DFT results

Within r²SCAN ΔSCF on r²SCAN+rVV10 geometries, a Hf atom (bonded to 4 Br, and to 2 O of the surface) of intact adsorbed HfBr4 on a-SiO₂ carrying 2.1 trimethylsilyloxy groups and 2.1 OH per square nanometre (coverage = 0.69/nm2) (remark: not checked against measurements; one small patch, and a learned potential made the glass; the surface is metastable, as it has a lower form; less sure for a transition metal in a compound) is found to have a Hf 4f7/2 chemical shift referenced to the hafnium atom bonded to 4 Br in the free HfBr₄ molecule of -1.89 eV, a Hf 4f7/2 CLS in the initial-state approximation, relative to Hf bonded to 4 Br in an isolated HfBr₄ molecule of -1.10 eV and a core-hole screening part of the Hf 4f7/2 CLS relative to Hf coordinated to 4 Br in an isolated HfBr₄ molecule of -0.79 eV.

A surface Hf atom (bonded to 5 O and F, and to O of the adsorbate; 3.3 Å below the adsorbate-free surface's top heavy atom) beside reacted HCOOH (split into CHO2 (on Hf) and H (on O)) on F-terminated amorphous HfO₂ (6.7 F nm⁻²) (coverage = 0.84/nm2) was studied in r²SCAN ΔSCF on r²SCAN+rVV10 geometries (remark: its lab check passed, but had no case like this; one small patch, and a learned potential made the glass; the surface is metastable, as it has a lower form; other products may be lower; less sure for a transition metal in a compound), where its Hf 4f7/2 CLS relative to the substrate component equals 0.65 eV, its Hf 4f7/2 initial-state shift vs. the substrate line equals 0.52 eV and its final-state contribution to the Hf 4f7/2 core-level shift relative to the substrate peak equals 0.13 eV.